Simulation summary

We ran r2SCAN on O-site vacancy in the amorphous phase of InGaZnO4 (mean over O sites bonded to 1 In + 2 Ga) (remark: a learned potential made the glass; not checked against measurements) and found that its relative site energy versus the average O site (q = +2) is 0.25 eV.